{"formula": "Al(CH3CH(CH2)CH3)Cl surface species on NiAl(110) whose outermost layer consists of Al and Ni atoms", "xc": "rev-vdW-DF2", "shortest bond from adsorbate Al to surface Ni [Å]": 2.46, "shortest bond from adsorbate Al to surface Al [Å]": 2.85, "shortest bond from adsorbate Cl to surface Al [Å]": 2.55, "Al-C bond length within the adsorbate [Å]": 1.98, "longest C-C bond length within the adsorbate [Å]": 1.54, "Al-Cl bond length within the adsorbate [Å]": 2.27}